First-principles data

Q: What does HSE06 hybrid DFT give for Ni on Ga's site in zinc-blende GaAs (F-43m) (in its lowest form at each charge) (remark: a charge isn't stable at this strain)?
A: The defect level (0/-1) above Ev with +2% biaxial strain in the (001) plane, in the energetically preferred orientation is -0.071 eV.